Simulation summary

1. C5FeTe5 in C2/c, with the lattice vectors of C5FeSe5: DFT-HSE06 calculated energy band gap 0.00 eV